With GGA-PBEsol, we obtain for Fe3CoNi8 [Pmmm] a net spin moment of 1.3 μ_B/atom.